First-principles data

| Crystal | Symmetry | System | Method | Remark | Result |
|---|---|---|---|---|---|
| Sn$_3$ZnPt$_4$Ca$_2$ | #21 | $\mathrm{In_{Sn}}$ (4-fold site), on 1 of 9 sublattice sites | PBEsol | - | lattice constant a 5.921 Å; unit-cell edge length b 5.937 Å; lattice constant c 11.72 Å; doped-site bond distance d$_{avg}$, averaged over the 4 nearest neighbours 2.678 Å |
| Pt$_{10}$Sc$_2$SiGe | #139 | - | r2SCAN | - | density of states N(E) averaged over approximately E$_F$ ± 0.4 eV 0.346 states/eV per atom; excess enthalpy over a mechanical mixture of P4/mmm ScPt$_5$Si and P4/mmm ScPt$_5$Ge 3.903 meV atom⁻¹ |
| Zn$_2$Pt$_7$Sr$_3$ | #12 | $\mathrm{Ni_{Zn}}$, on 1 of 6 sublattice sites | r2SCAN+rVV10 | - | density of states N(E) averaged over approximately E$_F$ ± 0.4 eV 0.491 states/eV per atom |
| Zn$_4$NbTi | #216 | neutral $\mathrm{Va_{Nb}}$, 24-atom simulation cell, with respect to the elemental phases | r2SCAN | - | E$_{form}$ 1.74 eV |
| Sc$_6$Se$_5$S(010) surface | #12 | d$_{slab}$ = 11.4 Å | PBEsol | - | computed E$_g$ 0.00 eV |
| NiPtSr$_2$O$_6$(11$\bar{2}$0) surface | #148 | d$_{slab}$ = 5.6 Å | PBEsol | doubtful: the gap is so narrow that the bands may be crossed or inverted | computed E$_g$ 0.03 eV |
| GaAu$_2$Mn | #225 | neutral $\mathrm{Mn_{Au}}$, 32-atom simulation cell, with respect to the elemental phases | MACE-MPA-0 (machine-learned potential) | - | E$_{form}$ 0.63 eV |
| AgTiZr(101) surface | #129 | d$_{slab}$ = 9.7 Å | LDA | doubtful: it includes the strain energy of another functional's geometry | surface energy σ 2.02 J/m² |
| NiMoTi$_4$ | #123 | - | HSE06 | doubtful: it includes the strain energy of another functional's geometry | formation energy from the elements -0.07 eV per atom |
| AlInV$_4$C$_2$ | #187 | - | r2SCAN | - | density of states N(E) averaged over approximately E$_F$ ± 0.4 eV 0.603 states/eV per atom |
| Cu$_8$Sb(110) surface | #139 | d$_{slab}$ = 11.0 Å | r2SCAN | - | density of states N(E) averaged over approximately E$_F$ ± 0.2 eV 0.295 states/eV per atom |
| BiSbTe$_3$ | #11 | - | r2SCAN+D3(BJ) | - | volume 34.0 Å^3/atom |